First-principles data

Q: What does PET-OMAD-S (machine-learned potential) give for the (110) surface of SrHg in Pm-3m (5.7 Å film)?
A: The surface energy γ is 0.4 J/m^2.

Q: What does PBEsol give for a neutral phosphorus-site vacancy (V_P) (7-fold site) in monoclinic ordered ZrAs1.5P0.5 in Pm (24-atom cell, from the pure elements) (remark: doubtful: it includes the strain energy of another functional's geometry)?
A: The formation enthalpy is 2.9 eV.

Q: What does HSEsol give for a neutral gallium-site vacancy (V_Ga) in trigonal AsGaIn3N3 in P3m1 (32-atom cell) (remark: doubtful)?
A: The total magnetization of the cell is 0.500 μ_B and the maximum site-projected spin moment is 0.163 μ_B.

Q: What does PET-OMat-S (machine-learned potential) give for rhombohedral ordered Sc0.5In0.25Al0.25N in R-3m?
A: The min. optical phonon freq. at Γ (imag. as negative) is 109.4 cm^-1.

Task: estimate the LDA result for a nanosheet of monoclinic niobium tungsten sulfide (NbWS4) in Cm (2 layers).
Answer: vacuum work function 6.2 eV

Q: What does Stillinger-Weber (force field) give for the (110) surface of zinc-blende ZnSe in F-43m (15.9 Å film)?
A: The surface energy γ is 1.0 J/m^2.
Experimentally, it has a surface energy of 0.6 J/m² ((110) face, fracture energy, fracture experiments).

Q: What does PET-MAD-S 1.6 (machine-learned potential) give for the (110) surface plane of tetragonal ClCsITl in P4mm (14.1 Å film)?
A: The surface energy γ is 0.1 J/m^2.

Task: estimate the PET-OMAD-S (machine-learned potential) result for cubic BeTe (beryllium telluride) in F-43m.
Answer: cell volume per atom 22 Å³ per atom

Q: What does PBE give for the (110) surface of WCu in P4/mmm (14.9 Å film)?
A: The mean NN distance is 2.600 Å, the separation of the film's two opposite outermost atomic planes is 12.99 Å and the minimum nearest-neighbour distance is 2.551 Å.

Q: What does PBEsol give for magnesium at the aluminum position (Mg_Al) in AlN (aluminum nitride) (1 in 18)?
A: The total magnetization of the cell is 0.924 μ_B and the maximum site-projected spin moment is 0.136 μ_B.

Q: What does HSE06@PBE give for silicon at the boron position (Si_B) in orthorhombic BNa2O3Rb in Pmmn (1 in 4)?
A: The computed largest energy gap near the Fermi level is 1.954 eV, the computed ε(lowest unoccupied) − ε(highest occupied) is 1.954 eV, the total magnetization of the cell is 1 μ_B and the maximum site-projected spin moment is 0.178 μ_B.

Task: estimate the PBEsol result for monoclinic C5HfNNb3Ti2 in Cm (remark: doubtful: the cell and its end members may not have kept one structure).
Answer: E_mix (ref. HfTi2Nb3N6 and HfTi2Nb3C6, both C2/m) -22.64 meV per atom